Sr$_{6}$SiSn$_{2}$ (space group P$\bar{6}$2m), (10$\bar{1}$0) slab, slab thickness = 22.4 Å
functional: DFT (LDA)
computed bandgap energy: 0.0 eV